Q: What does r2SCAN give for MnNi$_{3}$Ga (I4mm)?
A: The ΔE$_{f}$ is -0.3 eV atom⁻¹.

Q: What does r2SCAN give for YAlO$_{3}$ perovskite?
A: The ΔE$_{f}$ is -3.6 eV atom⁻¹.
As measured, YAlO3 (Pnma) has a formation enthalpy of -1813.4 kJ/mol, or -3.7589 eV/atom (perovskite, 298 K).

Task: estimate the r2SCAN result for CuAu-I-type MnPd.
Answer: ΔE$_{f}$ -0.5 eV atom⁻¹

Task: estimate the r2SCAN result for NaMn$_{2}$FeO$_{4}$ (I$\bar{4}$2m).
Answer: ΔE$_{f}$ -1.8 eV atom⁻¹

Task: estimate the r2SCAN+U result for FeF3 (P6322).
Answer: ΔE$_{f}$ -2.6 eV atom⁻¹
As measured, FeF3 (trigonal, R-3c) has a formation enthalpy of -1042 kJ/mol.

Task: estimate the r2SCAN result for Y$_{4}$Zn$_{2}$As$_{2}$O$_{5}$ (R$\bar{3}$m).
Answer: ΔE$_{f}$ -2.7 eV atom⁻¹

Task: estimate the r2SCAN result for MnFe$_{6}$PtN$_{2}$ (P4/mmm).
Answer: ΔE$_{f}$ -0.2 eV atom⁻¹

Task: estimate the PBE result for Y$_{2}$Mn$_{2}$GaSi (P4mm).
Answer: ΔE$_{f}$ -0.4 eV atom⁻¹

Q: What does r2SCAN give for AlPO4 (I-4)?
A: The ΔE$_{f}$ is -2.9 eV atom⁻¹.
Experimentally, AlPO4 (phase not stated) has a formation enthalpy of -1733.8 kJ/mol (single crystal, 298 K).

Task: estimate the r2SCAN result for Heusler TiMnCo$_{2}$.
Answer: ΔE$_{f}$ -0.4 eV atom⁻¹

Q: What does r2SCAN give for CsSrAs (P4/nmm)?
A: The ΔE$_{f}$ is -1.0 eV atom⁻¹.

Q: What does r2SCAN give for ZrNi$_{4}$Be (P6/mmm)?
A: The ΔE$_{f}$ is -0.4 eV atom⁻¹.

Task: estimate the r2SCAN result for K3MoO4F (R3m).
Answer: ΔE$_{f}$ -2.4 eV atom⁻¹

Task: estimate the r2SCAN result for La$_{2}$Mn$_{2}$Co$_{13}$Br$_{2}$ (P321).
Answer: ΔE$_{f}$ -0.3 eV atom⁻¹

Task: estimate the r2SCAN result for MnCo (Pm$\bar{3}$m).
Answer: ΔE$_{f}$ -0.1 eV atom⁻¹

Task: estimate the r2SCAN result for perovskite NdCrO$_{3}$.
Answer: ΔE$_{f}$ -3.2 eV atom⁻¹

Q: What does r2SCAN give for Mn$_{3}$Co$_{13}$Be$_{2}$Si$_{2}$ (P4/mmm)?
A: The ΔE$_{f}$ is -0.2 eV atom⁻¹.

Task: estimate the r2SCAN result for Ba$_{3}$Fe$_{2}$O$_{5}$F$_{2}$ (I4/mmm).
Answer: ΔE$_{f}$ -2.8 eV atom⁻¹

Task: estimate the r2SCAN result for BeMo$_{2}$O$_{4}$ (Fd$\bar{3}$m).
Answer: ΔE$_{f}$ -2.1 eV atom⁻¹

Task: estimate the r2SCAN result for LaMn2O6 (P-31m).
Answer: ΔE$_{f}$ -2.4 eV atom⁻¹